First-principles data

With r2SCAN molecular dynamics, we obtain for one impact of a neutral 25 eV Ar atom on α-cristobalite SiO2(101), single-silanol coverage 4.9 OH/nm² (impinging normally, impact parameters 0.60 Å (H, 0.1 Å above the top) and 1.31 Å (O, 0.3 Å below the top), slab 0 K) (remark: the total energy wasn't well conserved; one trajectory, not a mean) a highest recoil energy among the slab's silicon atoms of 1.32 eV, a highest recoil energy among the slab's oxygen atoms of 5.22 eV and a highest recoil energy among the slab's hydrogen atoms of 1.83 eV.